First-principles data

Si-site N near the boundary between SiO2 and polar-face 4H-SiC (in 4H-SiC, 0.6 Å from C-face SiO2/4H-SiC(000-1) interface 2, site coordinated by 4 C) was studied in hybrid DFT (HSE06) (remark: one site in one model; one charge is only metastable; includes a wider rearrangement of the stack; this method missed its lab check), where its transition level above valence band of 4H-SiC (-1/-2) equals 4.35 eV, its transition level below conduction band of 4H-SiC (-1/-2) equals -1.21 eV, its transition level above valence band of amorphous SiO2 (-1/-2) equals 6.70 eV, its transition level below conduction band of amorphous SiO2 (-1/-2) equals 0.77 eV, its transition level above valence band of 4H-SiC (-1/-3) equals 4.19 eV and its transition level below conduction band of 4H-SiC (-1/-3) equals -1.06 eV.
Within PBEsol ΔSCF on r2SCAN+rVV10 geometries, an N atom (in C4H11N2Zr; bonded to 2 C and Zr, and to Zr of the surface) of the adsorbed product of the step O-Zr(NMe2)3* → O-Zr(NMe2)(NMeCH2)* + HNMe2 (earlier: Zr(NMe2)4 binds at O-H and loses NMe2 as HNMe2) on hydroxylated (-111) face of monoclinic-phase ZrO2 bearing 4.5 bridging OH groups per square nanometer (adsorbed at an areal density of 0.75/nm²) (remark: not checked against measurements; the product may have lower forms) is found to have a core-level N 1s binding-energy shift (relative to N bonded to 2 C and Zr in gaseous Zr(NMe2)4) of -0.23 eV.
Within r2SCAN+rVV10, the clean Pd(111) surface after uptake of 30.5 F atoms/nm² (0.79 nm^2 surface supercell) (remark: a rebuilt layer, which a real surface needn't reach; its electronic state is in doubt; r2SCAN+rVV10's magnetism here may be an artefact; this method missed its lab check on level shifts) is found to have a work function of 6.81 eV and a change in work function from the unmodified surface of 1.55 eV.
The band of the symmetric Hf-Cl stretch of Cl bonded to Hf (mixed with the Zn-S stretch of SH bonded to Hf and Zn; one mode per cell) at the reacting site after the step S-H* + HfCl4 → S-HfCl3* + HCl on ZB ZnS(110) at a coverage of 1 H2S per top-layer Zn (2/3 as H2S*, 1/3 as SH* + H*) (supercell cross-section 1.2 nm²) was studied in rev-vdW-DF2 (remark: the product may have lower forms), where its harmonic wavenumber equals 357 cm-1.
Within RPBE on r2SCAN geometries, vacancy-assisted tin migration in NbC (Fm-3m) (substitutional on the C site, paired with V_C) (remark: not checked against measurements; the ideal crystal is unstable in this method) is found to have a solute-vacancy binding energy (positive if they attract) of -0.02 eV.
Si3H8* → SiH3SiH2SiH2* + H* on O-precovered, Si-terminated Mo3Si(110) (17.0 O/nm²) (cell cross-section 1.35 nm^2) was studied in RPBE//rev-vdW-DF2 (remark: the layer has a lower arrangement that the search missed; the surface itself rearranges; counts from the reactant's rearranged layer; the top may be too high, as its layer is in a higher form than the reactant's; the search may have missed a lower arrangement of the layer; may include a further rebuilding of the surface; a lower path, on which other bonds change too, may exist), where its energy of the transition state relative to the gas-phase reactant equals 1.70 eV.
Within DD-r2SCAN, vanadium (V, which isn't a vacancy) on B's site in BN (F-43m) (net spin 1 μB at charge +1 and 2 μB at charge 0) (remark: such values missed their lab check) is found to have a relaxation energy (charge +1, from the geometry of charge 0) of 0.54 eV, a Huang Rhys factor (charge +1, from the geometry of charge 0) of 4.6, an effective phonon energy (charge +1, along the +1/0 configuration coordinate) of 107 meV, a relaxation energy (charge 0, from the geometry of charge +1) of 0.57 eV, a Huang Rhys factor (charge 0, from the geometry of charge +1) of 4.7 and an effective phonon energy (charge 0, along the +1/0 configuration coordinate) of 111 meV.
the reaction Ru(Me-amd)2(CO)2* → Ru(Me-amd)2(CO)* + CO* on Ru(10-15) precovered with 10.6 B per nm² (1.69 nm² cell, Me-amd: N,N'-dimethylacetamidinate) was studied in optB88-vdW//rev-vdW-DF2 (remark: the same calculation in rev-vdW-DF2 missed its lab check on clean surfaces' barriers; the barrier may be far too high, as the path may not begin at the reactant's lowest pose; the saddle has no imaginary mode on a rigid slab; the surface itself rearranges; the search may have missed a lower arrangement of the layer; it binds differently on the clean surface), where its energy of the transition state less that on the clean surface, both relative to the gas equals 2.15 eV.
P_{In} in zincblende InP (charge +1, spin 1/2, about C3v symmetry, nucleus: P with 1 P at 2.28 Å and 3 In at 2.62 to 2.66 Å, 3.98 Å from the atom with the most spin, mean of 3 alike) was studied in DD-PBE0 on HSE06 geometries (remark: its structure isn't quite that of the measured centre), where its net spin on the atom (in its Voronoi cell) equals 0.073 electrons.
the product complex of the gas-phase reaction Hf(MeCp)2(CH3)2 + SiH(NH2)3 → HfH(MeCp)2(CH3) + Si(CH3)(NH2)3 (singlet; second reactant: a molecular model of a hydride on nitride; surface modeled: silicon nitride) was studied in ωB97X-D3(BJ), where its Hf-C distance (bond that the reaction breaks) equals 4.29 Å, its Hf-C Mayer bond order (bond that the reaction breaks) equals 0.00, its Si-H distance (bond that the reaction breaks) equals 2.74 Å, its Si-H Mayer bond order (bond that the reaction breaks) equals 0.05, its Hf-H distance (bond that the reaction forms) equals 1.87 Å and its Hf-H Mayer bond order (bond that the reaction forms) equals 0.90.
A P atom (bonded to 4 Ta of the surface) of reacted PH3 (split into P (on Ta) and 3 × H (on Ta)) on bare (110)-oriented tantalum surface (adsorbed at an areal density of 0.81/nm²) was studied in PBEsol ΔSCF on r2SCAN+rVV10 geometries (remark: its lab check passed, but had no case like this; other products may be lower), where its core-level P 2p3/2 binding energy (from the Fermi level, calibrated to one measured line) equals 127.83 eV.
A nearest-neighbor V_{N}–Fe_{Ga} pair in wurtzite GaN (P6_3mc) (spin-polarized, total moment 5 μB at charge state +3 and 4 μB at charge state +2, not the lowest-energy structure but a metastable one at charge state +2) was studied in DFT (r2SCAN) (remark: one charge would lose its carrier to a band; such energies were too low in their lab check), where its vertical emission energy if radiative (electron capture at charge +3) equals 1.68 eV and its vertical photoionization energy (hole release from charge +3) equals 0.69 eV.